Computed values

* conversion of Ta(NH)Cl5* to Ta(HCl)NCl4* on N-terminated ε-TaN(10-11): optB88-vdW//rev-vdW-DF2 (remark: the same calculation in rev-vdW-DF2 missed its lab check; the path may rise further; only an estimate, as no saddle converged; the top lies below the separated reactants or products) forward barrier Ea,fwd, referenced to the adsorbed reactant 0.63 eV
* the reaction CH3CH2I* → CH3CHI* + H* on Rh(111): RPBE//rev-vdW-DF2 (remark: only an estimate, as no saddle converged; further bonds break past the saddle; the top lies below the separated reactants or products) forward barrier Ea,fwd, referenced to the adsorbed reactant 0.66 eV, ETS − E(gas-phase reactant) 0.34 eV